Computed values

reaction Pt(acac)* + H* → Pt* + Hacac* on Pt(111), Hacac: acetylacetone (enol), acac: acetylacetonate by rev-vdW-DF2 (remark: the saddle is only one stage's, and another may be higher; DFT didn't follow the whole path) => breaking Pt-O bond distance at the TS 2.10 Å, oxygen-hydrogen distance in the activated complex (bond being formed) 1.44 Å, absolute value of the transition-state imaginary frequency, frozen slab 752 cm-1, Bader charge on the adsorbate in the transition state (net) 0.28 e, ZPE correction to Ea,fwd -0.04 eV